Calculated properties

Calculations on gaseous Al(NEtMe)3 (name: tris(ethylmethylamido)aluminium) with G0W0@ωB97X-D3(BJ)//ωB97X-D3(BJ) (remark: not checked against measurements) yield a vertical ionization energy from occupied level 2 (counted from the HOMO, degenerate levels as one) of 8.7 eV, a vertical ionization energy from occupied level 3 (counted from the HOMO, degenerate levels as one) of 11.2 eV, a vertical ionization energy from occupied level 4 (counted from the HOMO, degenerate levels as one) of 11.9 eV, a vertical ionization energy from occupied level 5 (counted from the HOMO, degenerate levels as one) of 12.3 eV, a vertical ionization energy from occupied level 6 (counted from the HOMO, degenerate levels as one) of 12.5 eV and a vertical ionization energy from occupied level 7 (counted from the HOMO, degenerate levels as one) of 12.9 eV.

Calculations on gaseous GaMe(AsH3) (name: (arsine)(methyl)gallium) with G0W0@ωB97X-D3(BJ)//ωB97X-D3(BJ) (remark: not checked against measurements) yield a vertical ionization energy from occupied level 2 (counted from the HOMO, degenerate levels as one) of 10.3 eV, a vertical ionization energy from occupied level 3 (counted from the HOMO, degenerate levels as one) of 13.1 eV, a vertical ionization energy from occupied level 4 (counted from the HOMO, degenerate levels as one) of 13.1 eV, a vertical ionization energy from occupied level 5 (counted from the HOMO, degenerate levels as one) of 13.7 eV, a vertical ionization energy from occupied level 6 (counted from the HOMO, degenerate levels as one) of 21.1 eV and a vertical ionization energy from occupied level 7 (counted from the HOMO, degenerate levels as one) of 21.3 eV.

With G0W0@ωB97X-D3(BJ)//ωB97X-D3(BJ), we obtain for gaseous MgCl(OMe) (name: chloro(methoxo)magnesium) (remark: not checked against measurements) a vertical ionization energy from occupied level 2 (counted from the HOMO, degenerate levels as one) of 11.6 eV, a vertical ionization energy from occupied level 3 (counted from the HOMO, degenerate levels as one) of 12.7 eV, a vertical ionization energy from occupied level 4 (counted from the HOMO, degenerate levels as one) of 15.1 eV, a vertical ionization energy from occupied level 5 (counted from the HOMO, degenerate levels as one) of 15.3 eV, a vertical ionization energy from occupied level 6 (counted from the HOMO, degenerate levels as one) of 21.8 eV and a vertical ionization energy from occupied level 7 (counted from the HOMO, degenerate levels as one) of 24.1 eV.

Calculations on gaseous SnEt4 (name: tetraethyltin) with G0W0@ωB97X-D3(BJ)//ωB97X-D3(BJ) (remark: not checked against measurements) yield a vertical ionization energy from occupied level 2 (counted from the HOMO, degenerate levels as one) of 12.3 eV, a vertical ionization energy from occupied level 3 (counted from the HOMO, degenerate levels as one) of 12.5 eV, a vertical ionization energy from occupied level 4 (counted from the HOMO, degenerate levels as one) of 12.7 eV, a vertical ionization energy from occupied level 5 (counted from the HOMO, degenerate levels as one) of 12.8 eV, a vertical ionization energy from occupied level 6 (counted from the HOMO, degenerate levels as one) of 13.1 eV and a vertical ionization energy from occupied level 7 (counted from the HOMO, degenerate levels as one) of 14.4 eV.

With G0W0@ωB97X-D3(BJ)//ωB97X-D3(BJ), we obtain for gaseous InH2Et (name: ethyldihydridoindium) (remark: not checked against measurements) a vertical ionization energy from occupied level 2 (counted from the HOMO, degenerate levels as one) of 10.4 eV, a vertical ionization energy from occupied level 3 (counted from the HOMO, degenerate levels as one) of 12.6 eV, a vertical ionization energy from occupied level 4 (counted from the HOMO, degenerate levels as one) of 12.9 eV, a vertical ionization energy from occupied level 5 (counted from the HOMO, degenerate levels as one) of 13.7 eV, a vertical ionization energy from occupied level 6 (counted from the HOMO, degenerate levels as one) of 14.8 eV and a vertical ionization energy from occupied level 7 (counted from the HOMO, degenerate levels as one) of 15.2 eV.

Calculations on gaseous Ga(OMe) (name: methoxogallium) with G0W0@ωB97X-D3(BJ)//ωB97X-D3(BJ) (remark: not checked against measurements) yield a vertical ionization energy from occupied level 2 (counted from the HOMO, degenerate levels as one) of 10.2 eV, a vertical ionization energy from occupied level 3 (counted from the HOMO, degenerate levels as one) of 10.9 eV, a vertical ionization energy from occupied level 4 (counted from the HOMO, degenerate levels as one) of 15.1 eV, a vertical ionization energy from occupied level 5 (counted from the HOMO, degenerate levels as one) of 15.8 eV, a vertical ionization energy from occupied level 6 (counted from the HOMO, degenerate levels as one) of 21.7 eV and a vertical ionization energy from occupied level 7 (counted from the HOMO, degenerate levels as one) of 26.0 eV.